Calculated properties

Compound, Case, Method, Remark, Result
"isolated Cd atom on defective free-standing ML GaSe (one V_Se, upper face)", at the transition state for crossing the sheet, r2SCAN+rVV10, -, "z − z_mid, with z_mid the mid-plane of the sheet -5.27 angstrom; QB(Cd) 0.04 e; m_Hirshfeld(Cd) 0.00 μB; M_tot 0.0 μB; r_min(Cd–Se) 3.59 angstrom; energy penalty for distorting the sheet 1.54 eV"
one Bi atom on free-standing monolayer 1H-MoTe2 with O in place of one Te of the upper face, where it lands from above, r2SCAN+rVV10, this method missed its lab check, "z − z_mid, with z_mid the mid-plane of the sheet 4.06 angstrom"
Re adatom on a free-standing 1H-MoSe2 monolayer containing a single top-layer Se vacancy, at the transition state for crossing the sheet, r2SCAN+rVV10, the top is a crossing of two electronic states, "z − z_mid, with z_mid the mid-plane of the sheet -2.91 angstrom; QB(Re) 0.47 e; m_Hirshfeld(Re) 4.00 μB; M_tot 3 μB; r_min(Re–Se) 2.43 angstrom; r_min(Re–Mo) 2.82 angstrom"
one fluorine atom on suspended monolayer 1H-WSe2 with a single top-side selenium vacancy, final site for approach from below, r2SCAN+rVV10, -, guest height above the sheet's central plane -3.49 angstrom; Bader effective charge of F -0.60 e; on-site magnetic moment of F within the PAW radius 0.24 μB; nearest-neighbour F(guest)–Se(sheet) separation 2.02 angstrom; maximum displacement of the membrane atoms 0.06 angstrom; net spin magnetisation 1 μB
Zn adatom on a free-standing 1H-MoTe2 monolayer containing a single top-layer Te vacancy, at the transition state for crossing the sheet, r2SCAN+rVV10, -, "z − z_mid, with z_mid the mid-plane of the sheet -1.91 angstrom; QB(Zn) 0.32 e; m_Hirshfeld(Zn) 0.00 μB; M_tot 0.0 μB; r_min(Zn–Te) 2.37 angstrom; r_min(Zn–Mo) 2.50 angstrom"
one Ca adatom on defective free-standing monolayer 1T-PtSe2 (one Pt vacancy), at the transition state for crossing the sheet, r2SCAN+rVV10, -, "z − z_mid, with z_mid the mid-plane of the sheet -1.97 angstrom; QB(Ca) 1.47 e; m_Hirshfeld(Ca) 0.00 μB; M_tot 0.0 μB; r_min(Ca–Pt) 2.80 angstrom; r_min(Ca–Se) 2.94 angstrom"
one oxygen atom on suspended monolayer 1H-MoS2 with a single top-side sulfur vacancy, where it settles when brought in from above, r2SCAN+rVV10, -, guest height above the sheet's central plane 1.04 angstrom; Bader effective charge of O -1.04 e; on-site magnetic moment of O within the PAW radius 0.00 μB; nearest-neighbour O(guest)–Mo(sheet) separation 2.07 angstrom; maximum displacement of the membrane atoms 0.07 angstrom; net spin magnetisation 0.00 μB
single Sc atom on freestanding 1H-WSe2 monolayer with two adjacent Se vacancies in the top Se layer, "as adsorbed, bottom-side approach", r2SCAN+rVV10, this method missed its lab check, "z − z_mid, with z_mid the mid-plane of the sheet -3.24 angstrom"